Simulation summary

CH2CHC adsorbed on Si-terminated HfSi(210) (axes b < c < a)
functional: rev-vdW-DF2
shortest C-Si distance (adsorbate C, surface Si): 1.89 Å
shortest C-Hf distance (adsorbate C, surface Hf): 2.21 Å
max. C-C bond length (adsorbate): 1.42 Å
d_max(C-H) within the adsorbate: 1.10 Å

CHCHCHC* on TiSi2(131) (C54 phase, Si/Ti termination, cell with a < b < c)
functional: rev-vdW-DF2
shortest C-Si distance (adsorbate C, surface Si): 1.84 Å
shortest C-Ti distance (adsorbate C, surface Ti): 2.26 Å
max. C-C bond length (adsorbate): 1.46 Å
d_max(C-H) within the adsorbate: 1.11 Å

Ni/Si-terminated NiSi(111) with adsorbed CH2CNH
functional: rev-vdW-DF2
shortest C-Si distance (adsorbate C, surface Si): 1.91 Å
shortest N-Si distance (adsorbate N, surface Si): 1.84 Å
C-H bond length of the adsorbed species: 1.10 Å
intra-adsorbate C–C bond length: 1.45 Å
C-N bond length of the adsorbed species: 1.36 Å
N-H bond length of the adsorbed species: 1.03 Å

Si-terminated PtSi(011) slab (axes b < a < c) carrying adsorbed CH3C(O)CHC(CH2)O
functional: rev-vdW-DF2
shortest C-Si distance (adsorbate C, surface Si): 2.02 Å
shortest O-Si distance (adsorbate O, surface Si): 1.73 Å
max. C-C bond length (adsorbate): 1.48 Å
d_max(C-O) within the adsorbate: 1.37 Å

CH3CHCH2 adsorbed on Si-terminated MnP-type RhSi(011) (axes b < a < c)
functional: rev-vdW-DF2
shortest C-Si distance (adsorbate C, surface Si): 1.95 Å
C-H bond length of the adsorbed species: 1.10 Å
max. C-C bond length (adsorbate): 1.57 Å

CN adsorbed on Si-terminated t-WSi2(112)
functional: rev-vdW-DF2
shortest C-Si distance (adsorbate C, surface Si): 1.86 Å
C-N bond length of the adsorbed species: 1.17 Å

CH2C(CH2)N adsorbate on TaSi2(10-12), Si-terminated
functional: rev-vdW-DF2
shortest C-Si distance (adsorbate C, surface Si): 1.94 Å
shortest N-Si distance (adsorbate N, surface Si): 1.84 Å
shortest N-Ta distance (adsorbate N, surface Ta): 2.32 Å
d_max(C-H) within the adsorbate: 1.10 Å
max. C-C bond length (adsorbate): 1.50 Å
C-N bond length of the adsorbed species: 1.45 Å

cyclo[CCCHCHCH] adsorbed on Si-terminated Mo3Si(110)
functional: rev-vdW-DF2
shortest C-Si distance (adsorbate C, surface Si): 1.97 Å
shortest C-Mo distance (adsorbate C, surface Mo): 2.23 Å
max. C-C bond length (adsorbate): 1.51 Å
C-H bond length of the adsorbed species: 1.09 Å

C2H2/MoSi2(110) (tetragonal phase, Mo/Si-terminated)
functional: rev-vdW-DF2
shortest C-Si distance (adsorbate C, surface Si): 1.88 Å
shortest C-Mo distance (adsorbate C, surface Mo): 2.29 Å
C-H bond length of the adsorbed species: 1.10 Å
intra-adsorbate C–C bond length: 1.41 Å

CH3NC surface species on ScSi(010) with Sc and Si in the topmost layer (axis lengths c < a < b)
functional: rev-vdW-DF2
shortest C-Si distance (adsorbate C, surface Si): 1.89 Å
shortest C-Sc distance (adsorbate C, surface Sc): 2.29 Å
shortest N-Sc distance (adsorbate N, surface Sc): 2.22 Å
d_max(C-N) within the adsorbate: 1.46 Å
d_max(C-H) within the adsorbate: 1.11 Å

Si-terminated IrSi(011) slab (axes b < a < c) carrying adsorbed CH3CHCH2
functional: rev-vdW-DF2
shortest C-Si distance (adsorbate C, surface Si): 1.88 Å
shortest C-Ir distance (adsorbate C, surface Ir): 2.21 Å
d_max(C-H) within the adsorbate: 1.11 Å
max. C-C bond length (adsorbate): 1.54 Å

Co/Si-terminated CoSi(100) with adsorbed CH2CCHC
functional: rev-vdW-DF2
shortest C-Si distance (adsorbate C, surface Si): 1.85 Å
shortest C-Co distance (adsorbate C, surface Co): 1.96 Å
max. C-C bond length (adsorbate): 1.48 Å
d_max(C-H) within the adsorbate: 1.10 Å

SiI2CH2CHCH2 adsorbed on Si-terminated NiSi2(111)
functional: rev-vdW-DF2
shortest C-Si distance (adsorbate C, surface Si): 1.95 Å
shortest bond from adsorbate Si to surface Si: 2.34 Å
max. C-C bond length (adsorbate): 1.57 Å
C-Si bond length of the adsorbed species: 1.91 Å
Si-I bond length of the adsorbed species: 2.50 Å

cyclo[CH2CH2CH2CHCH] adsorbed on Co/Si-terminated CoSi2(110)
functional: rev-vdW-DF2
shortest C-Si distance (adsorbate C, surface Si): 1.93 Å
max. C-C bond length (adsorbate): 1.56 Å

C2H2 adsorbed on Ni-terminated δ-Ni2Si(100) (axes b < a < c)
functional: rev-vdW-DF2
shortest C-Si distance (adsorbate C, surface Si): 1.99 Å
shortest C-Ni distance (adsorbate C, surface Ni): 2.04 Å
C-H bond length of the adsorbed species: 1.10 Å
intra-adsorbate C–C bond length: 1.41 Å

CO2 adsorbate on NbSi2(10-12), Si-terminated
functional: rev-vdW-DF2
remark: the surface itself rearranges; some starts fell apart, so it may be short-lived
shortest C-Si distance (adsorbate C, surface Si): 1.95 Å
shortest O-Nb distance (adsorbate O, surface Nb): 2.14 Å
d_max(O-C) within the adsorbate: 1.40 Å

CHNH adsorbed on Si/Ti-terminated Ti5Si3(0001)
functional: rev-vdW-DF2
remark: the program warned about an electronic state
shortest C-Si distance (adsorbate C, surface Si): 1.93 Å
shortest C-Ti distance (adsorbate C, surface Ti): 2.23 Å
shortest N-Ti distance (adsorbate N, surface Ti): 2.13 Å
C-H bond length of the adsorbed species: 1.10 Å
C-N bond length of the adsorbed species: 1.42 Å
N-H bond length of the adsorbed species: 1.03 Å